Calculated properties

At the SCAN level, tetragonal ordered Hf0.5Zr0.5O2 (P-4m2, #115) shows a V/N of 11.1 A^3/atom.
At the DFT (PBEsol) level, tetragonal CrO3Sc (P4mm, #99) (at 3 GPa) shows a V/N of 10.8 A^3/atom.
At the DFT (PBE) level, orthorhombic CoFeNiPt (Pmmm, #47) (at 1.5 GPa) shows a lattice parameter a of 3.628 Å, a unit cell dimension b of 3.645 Å, a lattice constant c of 3.733 Å, a mass per unit volume of 12.39 g cm⁻³, an average distance from each atom to its closest neighbor of 2.572 Å and a minimum first-shell coordination distance d_min of Co of 2.572 Å.
According to MACE-MPA-0 (machine-learned potential), tetragonal BaBiClMg (P4/nmm, #129) (at 1.5 GPa) has a V/N of 34.9 A^3/atom.
According to PBE+D4, trigonal ordered In0.5Ga0.5S0.25Se0.75 (P3m1, #156) (-1% biaxial strain in the (0001) plane) has a V/N of 25.6 A^3/atom.
At the DFT (PBEsol) level, orthorhombic Fe2MnNi9 (Cmmm, #65) (at 3 GPa) shows a total magnetic moment per atom of 1.20 μ_B/atom.
According to HSE06@PBE, tetragonal ordered Si0.5Ge0.25Sn0.25 (P-4m2, #115) (-3% uniaxial strain along [001], other dimensions held) has a calculated minimum direct energy gap of 0.638 eV.
At the DFT (PBEsol) level, cubic Ho3LaN4 (Pm-3m, #221) (on the lattice of YHo3N4) shows an average distance from each atom to its closest neighbor of 2.409 Å and an avg. NN distance at the La site (6 neighbors) of 2.409 Å.
At the PET-MAD-S 1.6 (machine-learned potential) level, CsCl-type MgPd (Pm-3m) shows an E_f of -0.74 eV per atom.
At the PET-OMat-S (machine-learned potential) level, HfTiO4 (P21212) shows a V/N of 11.5 A^3/atom.
According to DFT (PBEsol), a 2D sheet of Te2W (+1.6% uniaxial strain in its plane, at right angles to a shortest lattice vector) (remark: without LO-TO splitting) has an ω_max(Γ) of 247 cm⁻¹.
At the DFT (PBEsol) level, orthorhombic CoNiPt2 (Pmmm, #47) (+1.5% biaxial strain in the (100) plane) shows a longest Ni bond length in the first coordination shell of 2.708 Å and an ε⊥ (normal to the (100) plane) of -0.949 %.
At the DFT (PBEsol) level, hexagonal AsBi (P63/mmc, #194) shows an E_f of 0.08 eV per atom.
According to DFT (PBE), orthorhombic La3N3O4Ti2 (Immm, #71) has a calculated band gap of 0.99 eV.
At the DFT (PBE) level, tetragonal F7K2Mn2Rb (I4/mmm, #139) (+1.5% biaxial strain in the (001) plane, other dimensions held) (remark: not the ground state) shows a lowest zone-center optical phonon frequency (negative if imaginary) of 55.26 cm⁻¹.
At the DFT-LDA level, antifluorite Na2Se (Fm-3m) (+2% biaxial strain in the (110) plane, other dimensions held) shows a me* of 0.21 m_e.